Calculated properties

When TaTi3C2Ge2 (Pmm2) (uniaxially strained by -0.8% along [001]) is calculated with GGA-PBEsol, the energy relative to the unstrained structure is 0.736 meV atom⁻¹ and the uniaxial stress (tension positive) is -1.936 GPa.